DFT results

Formula	Space group	Method	Linear dichroism of the C K edge [Mb]	Depth of the C K edge's first peak under the conduction band by the Bethe-Salpeter equation [eV]
rhombohedral perfluoroethane	R-3	BSE on r²SCAN	25.20	6.8